Computed values

Crystal	Symmetry	System	Functional	Remark	Result
amorphous In-Ga-Zn-O (In:Ga:Zn = 1:3:2)	-	O atom (bonded to 2 In and 1 Ga; 3.19 Å from the defect) at an O vacancy (charge +2; the missing O was bonded to 2 In, 1 Ga and 1 Zn; nearest metals Zn at 2.2 Å, In at 2.3 Å, In at 2.3 Å, Ga at 2.9 Å and Ga at 3.2 Å)	DFT (r2SCAN)	such values missed their lab check; a learned potential made the glass	¹⁷O NMR quadrupolar coupling parameter C_Q 4.30 MHz; EFG asymmetry parameter η 0.29
a rearranged form of amorphous SiO2 with free OH, after adsorbing 0.7 HCl per nm²	-	1.45 nm² cell	HSE06//r2SCAN+rVV10	a rebuilt layer, which a real surface needn't reach; one patch of a glass that a learned potential made	shift of the vacuum level from the unmodified surface, relative to the potential deep in the slab 0.04 eV
monoclinic P21/c HfO2 co-doped with Sc (3.12%) and V (3.12%) on the cation sublattice	-	stress-free, Hf30ScVO64 SQS supercell, one configuration	DFT-PBEsol	not checked against measurements	average high-frequency dielectric constant ε∞ 5.14
Si0.5Ge0.5(100) bearing OH at the Si end and H at the Ge end of each dimer, zigzagging along the dimer row	-	band of the Si-O stretch of OH bonded to Si (mixed with the bend of OH bonded to Si; motion of the slab's own bonds; the lower in wavenumber of 2 such; 3 modes per cell) at the reacting site before the step O-H* + MoO2Cl2 → O-MoO2Cl* + HCl, 1.2 nm² supercell	r2SCAN+rVV10	one random arrangement of the alloy	avg. bond length (stretching bonds) 1.660 Å; longitudinal interatomic force constant (Cartesian IFC) of the bond 24.3 eV/Å²; band composition (share of the assigned motion) 56 %
otherwise H-terminated Si(110)	-	band of the antisymmetric Si-Cl stretch of Cl bonded to Si (2 modes per cell) at the reacting site after the step SiCl4(g) → SiCl3* + Cl* (at two bonded surface atoms (bare Si and bare Si)), 1.3 nm² supercell	r2SCAN+rVV10	the product may have lower forms	avg. bond length (stretching bonds) 2.047 Å; longitudinal interatomic force constant (Cartesian IFC) of the bond 14.5 eV/Å²
the gas-phase ligand exchange ZrF4 + TiCl4 → ZrClF3 + TiCl3F	-	-	ωB97X-D3(BJ)	-	Zr–F bond distance (reacting bond, first reactant) 1.90 Å; Mayer bond order of the reacting Zr-F bond in the first reactant 0.92; Zr Hirshfeld charge (first reactant) 1.06 e; length of the reacting Ti–Cl bond in the second reactant 2.16 Å; Mayer bond order in reactant 2 of the Ti–Cl bond involved in the reaction 1.20; Hirshfeld partial charge on the Ti atom of the second reactant 0.42 e
hexagonal lanthanum(III) oxide	#164	Al at the La position next to N at the O position, charge +4, at a 4-fold site of O, C1 symmetry, local vibrational mode: the 2nd highest of 6, an asymmetric O-N-O stretch	HSE06 at r2SCAN's lattice	its lab check passed, but had no case like this	harmonic wavenumber ν̃ 1045 cm⁻¹
polar orthorhombic (Pca21) Hf0.5Zr0.5O2 with Mg on 6.25% of the cation sites and compensating vacancies on 3.12% of the O sites	-	Hf15Zr15Mg2O62 SQS (one configuration), (111) film strained biaxially by 0%, collective polarization reversal, o-t-o path	HSE06 on r2SCAN+rVV10 geometries	not checked against measurements; the tetragonal structure is distorted	energy barrier for polarization reversal 33.3 meV per formula unit
gaseous TaF	-	name: tantalum monofluoride	binary-encounter-Bethe (BEB) theory on G0W0 levels//ωB97X-D3(BJ)	not checked against measurements	peak total electron-impact ionisation cross-section 7.68 Å²; electron ionization (EI) cross-section peak energy 60 eV
reaction in water in which HF and H3O⁺ jointly split the Hf–N bond of a Hf(OH)3-NH2 cluster mimicking an oxidized hafnium nitride surface	-	via initial addition of the incoming ligand to the metal, 1 M etchant as a preformed complex, 3 added explicit waters	ωB97M-V/C-PCM//B3LYP-D4	this method missed its lab check; includes the metal's uptake of water; the metal may hold too few waters	Gibbs energy change ΔG for forming the prereaction complex from the separated reactants at 25 °C -192.7 kJ mol⁻¹; Gibbs free energy of the first transition state (Hf-F bond formation) relative to the separated reactants at 25 °C -150.8 kJ mol⁻¹; ΔG of the intermediate vs. separated reactants (bond intact, new ligand other than H2O on the metal, 25 °C) -229.8 kJ mol⁻¹; Gibbs free energy change ΔG on going from the separated reactants to the second TS (Hf–N scission) at 25 °C -186.0 kJ mol⁻¹; Gibbs energy ΔG of the post-reactive complex relative to the reactants at infinite separation (25 °C) -241.8 kJ mol⁻¹
SiHN(C(CH3)(NCH3))(CH3)* → Me-amd* + SiH* on the Co/Si-terminated CoSi2(110) surface	-	Me-amd: N,N'-dimethylacetamidinate	r2SCAN+rVV10//rev-vdW-DF2	the same calculation in rev-vdW-DF2 missed its lab check; the barrier may be too low, as DFT didn't follow the whole path; an earlier saddle may be higher	ETS − EIS, with the adsorbed reactant as initial state 0.29 eV
the reaction MoCl5* → MoCl4* + Cl* on Si-terminated Mo3Si(110) precovered with 14.8 H per nm²	-	1.35 nm² cell	r2SCAN+rVV10//rev-vdW-DF2	the same calculation in rev-vdW-DF2 missed its lab check on clean surfaces' barriers; the layer rearranges into a higher form than its reference, and a lower one may exist; a lower path, on which other bonds change too, may exist; any barrier to entering the layer is left out	transition-state level on the energy profile, with the gas-phase reactant as zero -3.36 eV
the reaction Ru(C2H5)Cl(CO)3* + H* → RuCl(CO)3* + C2H6* on Al/Ru-terminated RuAl(110)	-	-	RPBE//rev-vdW-DF2	a ligand is bound by another atom than usual	activation energy relative to the separately adsorbed reactants 1.85 eV
HZO	#7	Si at the Hf position next to H at an interstitial site, polar orthorhombic phase, Hf and Zr in alternate (001) planes, charge 0, spin 1/2, about C1 symmetry, nucleus: O with 1 Si at 1.64 Å, 1 Hf at 2.21 Å and 1 Zr at 2.22 Å, 1.64 Å from the atom with the most spin	DD-PBE0 on HSE06 geometries	this charge is never the stable one	isotropic hyperfine parameter a for ¹⁷O -56.4 MHz; anisotropic ¹⁷O hyperfine coupling constant b (A∥ = a + 2b) -12.4 MHz; integrated spin magnetization in the atom's Voronoi volume 0.072 electrons
bare, distorted (100) surface of cubic TaN	-	surface Ta atom (bonded to H and 5 N; 0.5 Å below the adsorbate-free surface's top heavy atom) beside adsorbed atomic H, at a coverage of 0.65/nm²	r2SCAN ΔSCF on r2SCAN+rVV10 geometries	its lab check passed, but had no case like this; the thin slab distorts; the surface is metastable, as it has a lower form; the slab is probably too thin, so it may be 0.4 eV off; its calibration, in a metal, may not carry over	BE(Ta 4f7/2) relative to the Fermi edge with single-line experimental calibration 23.73 eV
the product complex of the gas-phase ligand exchange MoH2Cl3 + AlH3 → MoH3Cl2 + AlH2Cl	-	doublet	PBE0-D3(BJ)//ωB97X-D3(BJ) (ωB97X-V for some structures)	not checked against measurements	enthalpy change from the free reactants at 298 K -199.8 kJ mol⁻¹
Zr(CH3CH(CH2)CH3)I3 adsorbed on Al-terminated D023-ZrAl3(110)	-	-	RPBE//rev-vdW-DF2	the same calculation in rev-vdW-DF2 missed its lab check	formation energy relative to Zr(s), CH4(g), HI(g) and H2(g) -1.50 eV
first intermediate in the aqueous cleavage of the Ge-Ge bond of GeH(GeH3)(OH)-GeH3 (a cluster model of germanium) by OH⁻ with N(CH3)4⁺	-	3 further explicit waters, etchant at 1 mol/L, its parts already together, associative path; at this point: adduct	B3LYP-D4/C-PCM	-	Ge–Ge_LG distance (LG: leaving group) 2.442 Å
the aqueous cleavage of the Si-N bond of SiF3-N(CH3)SiH3 (a cluster model of SiCN) by water	-	3 further explicit waters, in pure water, an alternative to the lowest path found, associative path	ωB97M-V/SMD//B3LYP-D4	this method missed its lab check; rough, as a constrained structure stands in for a saddle; the vibrations don't confirm a saddle; a structure keeps a stray imaginary mode; ωB97M-V's Si-N barriers are far below those from measured etch rates	ΔG‡(25 °C, largest rise from reactants or any earlier minimum) 41.1 kJ mol⁻¹
regular Si–O bond near the interface between amorphous SiO2 and amorphous Al2O3 on top of it	-	0.4 Å into the amorphous Al2O3 from interface 1, total charge 0, reaction: Si-O + HF → Si-F + H-O	HISS	one path at one site in one model; an end point may not be fully relaxed; the path dips below its start; not checked against measurements	Ea,fwd 1.96 eV; reaction energy (negative = exothermic) 1.12 eV
Ge4Se3S	P-1	interstitial W, an ordered alloy	r2SCAN+rVV10 with HSE06 band edges	a lower state may be missing; spin-orbit coupling matters here, and is left out; less sure for a partly filled d or f shell	(0/2-) CTL above the VBM 1.01 eV; (0/2-) CTL below the CBM 0.45 eV
rutile GeO2	P42/mnm	Sn migration by the interstitial mechanism, path: the lowest for long-range travel along one line, charge +4	DFT (r2SCAN)	not checked against measurements	lowest eigenvalue of the saddle-point elastic dipole tensor relative to the orientation-averaged ground state (positive for lattice expansion) -12.2 eV; intermediate principal value of the saddle-point elastic dipole tensor relative to the orientation-averaged ground state (positive = expansive) -5.8 eV; highest principal value of the activation elastic dipole tensor (saddle point minus orientation-averaged ground state, positive for expansion) 13.8 eV
non-crystalline In2O3	-	In atom (bonded to 5 O; 3.28 Å from the defect) at interstitial H (charge -1; as H on metal; nearest metals In at 1.8 Å, In at 2.0 Å, In at 3.1 Å, In at 3.2 Å and In at 3.2 Å)	HSE06 on r2SCAN geometries	such values missed their lab check, which had only other elements; a learned potential made the glass; usually not the lowest form at this charge	C_Q (e²qQ/h) of ¹¹⁵In 189 MHz
amorphous In-Ga-Zn-O (In:Ga:Zn = 1:2:1)	-	O atom (bonded to 1 In, 1 Ga and 1 Zn; 2.85 Å from the defect) at an O vacancy holding two H (charge +2; as one H on metal and a hydroxyl; the missing O was bonded to 2 In, 1 Ga and 1 Zn; nearest metals Zn at 2.0 Å, In at 2.2 Å, In at 2.3 Å, Ga at 2.5 Å and In at 3.4 Å)	HSE06 on r2SCAN geometries	such values missed their lab check; a learned potential made the glass	¹⁷O NMR quadrupolar coupling parameter C_Q 5.67 MHz